DFT results

According to DFT-r2SCAN, an O atom (bonded to 1 Ga and 3 Zn; 3.15 Å from the defect) at an O vacancy (charge 0; the missing O was bonded to 2 Ga and 1 Zn; nearest metals Ga at 1.6 Å, Ga at 1.6 Å, Zn at 2.9 Å, Zn at 3.4 Å and Zn at 3.4 Å) in amorphous Ga-Zn oxide (Ga:Zn = 1:2) (remark: such values missed their lab check; a learned potential made the glass; includes a lasting rearrangement of the glass) has a C_Q (e²qQ/h) of ¹⁷O of 2.92 MHz and an electric-field-gradient (EFG) asymmetry η of 0.67.

At the DFT-PBEsol level, a carbon interstitial defect in Zr3Al (Pm-3m, no. 221) (remark: not checked against measurements) shows a ΔEf relative to the most stable C site (Zr-rich limit set by E_f = 0 for a native defect) of 0.00 eV, a ΔEf relative to the most stable C site (Al-rich limit set by E_f = 0 for a native defect) of 0.00 eV and an E_f − E_f,min for C sites at mid-range chemical potentials of 0.00 eV.

According to CCSD(T)//PBE0-D3(BJ), the gas-phase reaction ZnCl(NMe2) → Zn(NMe2) + Cl has a BDE at 298 K of 448.9 kJ mol⁻¹.

According to HSE06 on r2SCAN+rVV10 geometries, Sr in place of Hf at the 180° domain wall on (010) in polar orthorhombic (Pca21) Hf0.5Zr0.5O2 (with the tetragonal pattern reversed and the polar layers in register, which is locally Pbca, cations ordered in planes that alternate along c, charge -2, defect at (0, 0, 0) of the non-polar parent's cell, one defect per 53 Å² of wall, wall moving with oxygen crossing the cation plane) (remark: not checked against measurements; uncorrected for its images' field, which can attract the wall) has an activation energy for the domain wall to step through the defect (easier direction) of 0.915 eV, an energy barrier for the DW to step through the point defect, hard direction of motion of 0.981 eV, an overall energy barrier for the domain wall to pass the defect, easier direction of 0.963 eV and an overall migration barrier of the domain wall past the defect in the harder direction of 1.074 eV.

According to detailed balance with unit sticking on RPBE//rev-vdW-DF2, Al/Co-terminated CoAl(110) with adsorbed AlI3 (remark: the same calculation in rev-vdW-DF2 missed its lab check on binding energies; an adsorbate has partly split) has a log10 k_des(200 °C) in s⁻¹ of -3.9, a log10 k_des(300 °C) in s⁻¹ of -0.3 and a log10 k_des(400 °C) in s⁻¹ of 2.3.

According to PBE0-D3(BJ)//ωB97X-D3(BJ), dissociative electron attachment to gas-phase GeCl(OH)2 producing GeCl(OH)⁻ and OH (remark: not checked against measurements) has a thermochemical threshold Eth(0 K) of 1.27 eV.

At the DD-PBE0 level, interstitial oxygen in amorphous indium gallium oxide (In:Ga = 1:2) (at a site where it rests at charge 0 as a peroxide ion, with O bonded to Ga at 1.95 Å, In at 2.36 Å, and O bonded to Ga at 1.91 Å, In at 2.17 Å) (remark: a learned potential made the glass; not checked against measurements, and a related check on crystals missed; a single hole may be bound too weakly; one site in one model; includes a lasting rearrangement of the glass) shows an E_CBM - E(0/-) of 1.63 eV, an E_CBM - E(-/2-) of 1.95 eV, an E(0/-) - E_VBM of 2.21 eV and an E(-/2-) - E_VBM of 1.89 eV.

At the optB88-vdW//rev-vdW-DF2 level, SiCl2OH* → SiCl2* + OH* on hex. MoSi2(10-11) (Si-term.) (remark: the same calculation in rev-vdW-DF2 missed its lab check) shows an activation energy from the adsorbed reactant of 0.15 eV.

According to rev-vdW-DF2, Al/Sc-terminated Al3Sc(111) with adsorbed CH3C(CH)CH2 has a shortest C–Al bond length between adsorbate and surface of 2.04 Å, a shortest C–Sc bond length between adsorbate and surface of 2.41 Å and a longest C-C bond length in the adsorbate of 1.50 Å.

At the rev-vdW-DF2 level, NiCp adsorbed on Al/Ni-terminated NiAl(110) precovered with 1.8 Ni(Cp) per nm² (1.64 nm² cell) shows a Bader net charge Q_ads of -0.63 e, a ΔWF on adsorption of -0.02 eV and a highest adsorbate normal-mode frequency (harmonic approximation) of 3169 cm⁻¹.

At the DFT-r2SCAN level, S substituting for Al at the coincidence interface of RhAl(110) with O-terminated α-quartz SiO2(0001) (substituting for Al 0.2 Å from the interface plane, towards the SiO2, one solute atom per 1.25 nm², matched at 10:6 surface cells, rotated by 0°, SiO2 strained by 0.9% and -1.1%) (remark: not checked against measurements; an idealized interface, with no sites tried inside the SiO2; the partner has distorted; a lower structure may exist; the solute relaxes over 1 Å off that site) shows an E_seg relative to a substitutional site in bulk RhAl (negative if bound) of -2.30 eV.

At the B2GP-PLYP-D3(BJ)//ωB97X-D3(BJ) level, the gas-phase dissociative electron attachment e⁻ + CH2Ph → Ph⁻ + CH2 (parent molecule: benzyl radical) (remark: not checked against measurements; spin-contaminated) shows a thermochemical threshold Eth(0 K) of 4.07 eV.

According to r2SCAN+rVV10, W adatom on freestanding h-BN monolayer with a B vacancy, biaxially stretched by 6% (where it lands) (remark: this method missed its lab check) has a vertical distance from the sheet midplane of 0.79 Å.

According to harmonic transition-state theory on r2SCAN+rVV10//rev-vdW-DF2, the reaction Al(C2H5)3Cl* + Rh(CO)2* → Al(C2H5)2Cl* + Rh(C2H5)(CO)2* on Al/Rh-terminated RhAl(110) (remark: the same calculation in rev-vdW-DF2 missed its lab check on barriers; only an estimate, as no saddle converged) has a log10 of the forward rate constant in s⁻¹ at 200 °C, per site at unit coverages of 6.0, a log10 of the forward rate constant in s⁻¹ at 300 °C, per site at unit coverages of 7.2, a log10 of the forward rate constant in s⁻¹ at 400 °C, per site at unit coverages of 8.0 and a log10 kb (s⁻¹ per site, unit coverages) at 300 °C of 2.7.

At the DFT-HSE06 level, near-interface V_O in a HfO2/SiO2/Si(001) heterostructure (2.2 Å into the amorphous SiO2 from interface 1, the upper (001) face of Si against SiO2, at a site bonded to 2 Si) (remark: one site in one model; one charge is only metastable; not converged with the cell's size; this method missed its lab check) shows a defect level (+1/0) above EV of silicon of -0.96 eV, a CTL (+1/0) depth below the Si CBM of 2.09 eV, a (+1/0) charge transition level above the a-SiO2 VBM of 2.83 eV, a (+1/0) charge transition level below the CBM of amorphous SiO2 of 4.64 eV, a (+1/0) charge transition level above the a-HfO2 VBM of 2.23 eV and a (+1/0) charge transition level below the CBM of amorphous HfO2 of 3.32 eV.

According to r2SCAN+rVV10, polar orthorhombic ZrO2 (space group 29) with cation-site Cr at 18.8% and compensating O vacancies on 4.69% of the O sublattice (stress-free, one quasi-random Zr26Cr6O61 cell, single domain, axis 1 the long one and 3 along the polarization as counted from fluorite) (remark: not checked against measurements; the polar phase is strongly distorted) has a stiffness tensor element c11 of 275 GPa, a stiffness tensor element c22 of 361 GPa, a stiffness tensor element c33 of 346 GPa, a stiffness tensor element c23 of 122 GPa, a stiffness tensor element c13 of 95 GPa and a stiffness tensor element c12 of 120 GPa.